Computed values

Formula, Symmetry, Functional, Result
tetragonal BiCoO3, -, r2SCAN+U shifted to the HSE06 gap, refractive index n (λ → ∞) 2.38; high-frequency relative permittivity 5.66; optical constant n at 589 nm 2.52; optical birefringence (λ → ∞) 0.101; birefringence value (Δn) at λ = 589 nm 0.138; Abbe number 12
Ba2Cd(BO3)2, C2/m, r2SCAN shifted to the HSE06 gap, refractive index n (λ → ∞) 1.80; high-frequency relative permittivity 3.24; optical constant n at 589 nm 1.82; optical birefringence (λ → ∞) 0.062; birefringence value (Δn) at λ = 589 nm 0.064; Abbe number 54
Fr2TlAlH6, Fm-3m, r2SCAN shifted to the HSE06 gap + SOC, refractive index n (λ → ∞) 2.35; high-frequency relative permittivity 5.50; optical constant n at 589 nm 2.86; direct absorption onset at α = 1 μm⁻¹ 2.11 eV; calculated energy difference ΔE (absorption onset minus band gap) 0.48 eV; direct absorption onset at α = 10 μm⁻¹ 2.34 eV
Li4GaIrO6, C2, r2SCAN shifted to the HSE06 gap, refractive index n (λ → ∞) 2.95; high-frequency relative permittivity 8.72; optical birefringence (λ → ∞) 1.474; birefringence value (Δn) at λ = 589 nm 2.382; direct absorption onset at α = 1 μm⁻¹ 1.44 eV; calculated energy difference ΔE (absorption onset minus band gap) 0.03 eV
Bi3InS6, R3m, r2SCAN shifted to the HSE06 gap + SOC, refractive index n (λ → ∞) 3.57; high-frequency relative permittivity 12.8; optical constant n at 589 nm 4.50; optical birefringence (λ → ∞) 0.213; birefringence value (Δn) at λ = 589 nm 0.287; direct absorption onset at α = 1 μm⁻¹ 1.01 eV
KPbFe2I8, P1, r2SCAN+U+rVV10 shifted to the HSE06 gap, refractive index n (λ → ∞) 2.19; high-frequency relative permittivity 4.78; optical constant n at 589 nm 2.53; optical birefringence (λ → ∞) 0.070; birefringence value (Δn) at λ = 589 nm 0.131; direct absorption onset at α = 1 μm⁻¹ 1.86 eV
Ba2CuWO6, C2/m, r2SCAN shifted to the HSE06 gap, refractive index n (λ → ∞) 2.09; high-frequency relative permittivity 4.37; optical constant n at 589 nm 2.15; optical birefringence (λ → ∞) 0.109; birefringence value (Δn) at λ = 589 nm 0.137; Abbe number 24
Ba2MgSb2, Cmc21, r2SCAN+rVV10 shifted to the HSE06 gap, refractive index n (λ → ∞) 2.96; high-frequency relative permittivity 8.78; optical constant n at 589 nm 3.91; optical birefringence (λ → ∞) 0.058; birefringence value (Δn) at λ = 589 nm 0.221; direct absorption onset at α = 1 μm⁻¹ 1.49 eV
BaBiVO5, P-1, r2SCAN shifted to the HSE06 gap, refractive index n (λ → ∞) 2.03; high-frequency relative permittivity 4.10; optical constant n at 589 nm 2.09; optical birefringence (λ → ∞) 0.066; birefringence value (Δn) at λ = 589 nm 0.081; Abbe number 24
Na2TlAcBr6, R3, r2SCAN+rVV10 shifted to the HSE06 gap, refractive index n (λ → ∞) 1.83; high-frequency relative permittivity 3.34; optical constant n at 589 nm 1.87; optical birefringence (λ → ∞) 0.023; birefringence value (Δn) at λ = 589 nm 0.026; Abbe number 26
MnF4, P42/mnm, r2SCAN+U+rVV10 shifted to the HSE06 gap, refractive index n (λ → ∞) 1.74; high-frequency relative permittivity 3.02; optical constant n at 589 nm 1.78; optical birefringence (λ → ∞) 0.140; birefringence value (Δn) at λ = 589 nm 0.150; Abbe number 26
Y3BiO6, Cmc21, r2SCAN shifted to the HSE06 gap, refractive index n (λ → ∞) 2.16; high-frequency relative permittivity 4.68; optical constant n at 589 nm 2.26; optical birefringence (λ → ∞) 0.089; birefringence value (Δn) at λ = 589 nm 0.087; direct absorption onset at α = 1 μm⁻¹ 2.81 eV
RbCuCl3, Pbcn, r2SCAN+rVV10 shifted to the HSE06 gap, refractive index n (λ → ∞) 1.83; high-frequency relative permittivity 3.34; optical constant n at 589 nm 1.92; optical birefringence (λ → ∞) 0.004; birefringence value (Δn) at λ = 589 nm 0.005; Abbe number 7.3
ordered Ga0.25Al0.75N, Cm, r2SCAN shifted to the HSE06 gap, refractive index n (λ → ∞) 2.05; high-frequency relative permittivity 4.20; optical constant n at 589 nm 2.09; optical birefringence (λ → ∞) 0.035; birefringence value (Δn) at λ = 589 nm 0.039; Abbe number 40
Li4SrP2, R-3m, r2SCAN shifted to the HSE06 gap, refractive index n (λ → ∞) 2.59; high-frequency relative permittivity 6.73; optical constant n at 589 nm 2.94; optical birefringence (λ → ∞) 0.146; birefringence value (Δn) at λ = 589 nm 0.266; direct absorption onset at α = 1 μm⁻¹ 2.72 eV
C10H7N3, P-1, r2SCAN+rVV10 shifted to the HSE06 gap, refractive index n (λ → ∞) 1.90; high-frequency relative permittivity 3.63; optical constant n at 589 nm 2.00; optical birefringence (λ → ∞) 0.742; birefringence value (Δn) at λ = 589 nm 0.887; Abbe number 12
TlGa2I3, I4/mmm, r2SCAN+rVV10 shifted to the HSE06 gap, refractive index n (λ → ∞) 2.65; high-frequency relative permittivity 7.02; optical constant n at 589 nm 3.02; optical birefringence (λ → ∞) 0.022; birefringence value (Δn) at λ = 589 nm 0.018; direct absorption onset at α = 1 μm⁻¹ 2.22 eV
Cs3PaCl8, I-42m, r2SCAN+rVV10 shifted to the HSE06 gap, refractive index n (λ → ∞) 1.77; high-frequency relative permittivity 3.13; optical constant n at 589 nm 1.83; optical birefringence (λ → ∞) 0.035; birefringence value (Δn) at λ = 589 nm 0.055; Abbe number 13
CsTcF5, Imma, r2SCAN shifted to the HSE06 gap, refractive index n (λ → ∞) 1.53; high-frequency relative permittivity 2.34; optical constant n at 589 nm 1.55; optical birefringence (λ → ∞) 0.034; birefringence value (Δn) at λ = 589 nm 0.030; Abbe number 42
C32H26CoF6N2O6, P-1, r2SCAN+rVV10 shifted to the HSE06 gap, refractive index n (λ → ∞) 1.72; high-frequency relative permittivity 2.96; optical constant n at 589 nm 1.77; optical birefringence (λ → ∞) 0.335; birefringence value (Δn) at λ = 589 nm 0.393; Abbe number 19
C8H7N3OS, P21/c, r2SCAN+rVV10 shifted to the HSE06 gap, refractive index n (λ → ∞) 1.94; high-frequency relative permittivity 3.78; optical constant n at 589 nm 2.06; optical birefringence (λ → ∞) 0.265; birefringence value (Δn) at λ = 589 nm 0.313; Abbe number 9.0
Cs2NaZrCl6, Fm-3m, r2SCAN+rVV10 shifted to the HSE06 gap, refractive index n (λ → ∞) 1.79; high-frequency relative permittivity 3.20; optical constant n at 589 nm 1.62; direct absorption onset at α = 1 μm⁻¹ 1.66 eV; calculated energy difference ΔE (absorption onset minus band gap) 0.20 eV; direct absorption onset at α = 10 μm⁻¹ 1.66 eV
LiGdNiPb, F-43m, r2SCAN shifted to the HSE06 gap, refractive index n (λ → ∞) 4.77; high-frequency relative permittivity 22.7; optical constant n at 589 nm 3.79; direct absorption onset at α = 1 μm⁻¹ 1.11 eV; calculated energy difference ΔE (absorption onset minus band gap) 0.67 eV; direct absorption onset at α = 10 μm⁻¹ 1.15 eV
RbCuC2, P42/mmc, r2SCAN shifted to the HSE06 gap, refractive index n (λ → ∞) 1.87; high-frequency relative permittivity 3.49; optical constant n at 589 nm 1.99; optical birefringence (λ → ∞) 0.322; birefringence value (Δn) at λ = 589 nm 0.422; Abbe number 8.3
Tl3I2Br, Immm, r2SCAN shifted to the HSE06 gap + SOC, refractive index n (λ → ∞) 2.41; high-frequency relative permittivity 5.82; optical constant n at 589 nm 2.70; optical birefringence (λ → ∞) 0.004; birefringence value (Δn) at λ = 589 nm 0.007; direct absorption onset at α = 1 μm⁻¹ 2.29 eV
GaH2P3O10, P21/c, r2SCAN shifted to the HSE06 gap, refractive index n (λ → ∞) 1.57; high-frequency relative permittivity 2.47; optical constant n at 589 nm 1.58; optical birefringence (λ → ∞) 0.017; birefringence value (Δn) at λ = 589 nm 0.018; Abbe number 86
C8H24N4P4, I41/a, r2SCAN+rVV10 shifted to the HSE06 gap, refractive index n (λ → ∞) 1.63; high-frequency relative permittivity 2.64; optical constant n at 589 nm 1.64; optical birefringence (λ → ∞) 0.029; birefringence value (Δn) at λ = 589 nm 0.031; Abbe number 53
Ni2GaO2(BO3) ludwigite, -, r2SCAN+U shifted to the HSE06 gap, refractive index n (λ → ∞) 1.90; high-frequency relative permittivity 3.61; optical constant n at 589 nm 1.93; optical birefringence (λ → ∞) 0.059; birefringence value (Δn) at λ = 589 nm 0.065; Abbe number 45
TlNBr, P21/c, r2SCAN+rVV10 shifted to the HSE06 gap, refractive index n (λ → ∞) 1.94; high-frequency relative permittivity 3.77; optical constant n at 589 nm 2.02; optical birefringence (λ → ∞) 0.152; birefringence value (Δn) at λ = 589 nm 0.182; Abbe number 16
C8H24Cl4N2Pb, Cmc21, r2SCAN+rVV10 shifted to the HSE06 gap, refractive index n (λ → ∞) 1.69; high-frequency relative permittivity 2.87; optical constant n at 589 nm 1.73; optical birefringence (λ → ∞) 0.032; birefringence value (Δn) at λ = 589 nm 0.041; Abbe number 26
KCaAlF6, Imma, r2SCAN shifted to the HSE06 gap, refractive index n (λ → ∞) 1.39; high-frequency relative permittivity 1.92; optical constant n at 589 nm 1.39; optical birefringence (λ → ∞) 0.007; birefringence value (Δn) at λ = 589 nm 0.007; Abbe number 120
Ge3Sb2O9, P63/m, r2SCAN+rVV10 shifted to the HSE06 gap, refractive index n (λ → ∞) 1.86; high-frequency relative permittivity 3.47; optical constant n at 589 nm 1.90; optical birefringence (λ → ∞) 0.050; birefringence value (Δn) at λ = 589 nm 0.056; Abbe number 33